Crystal, Case, Method, Remark, Arrhenius activation energy for desorption of the gaseous product at 250 °C [eV], log10[k_des(product) (s⁻¹)] at 250 °C
amorphous SiO2 film surface with an areal OH density of 4.1/nm², "reaction O-H* + HfCpCl3 → O-Hf(C5H5)Cl2* + HCl (HfCpCl3 = trichloro(cyclopentadienyl)hafnium), 1.45 nm² slab cell, gas phase at 10 Pa", transition-state theory on rev-vdW-DF2//r2SCAN+rVV10, not checked against measurements; one patch of a glass that a learned potential made; the slab has a lower form, 0.22, 12.3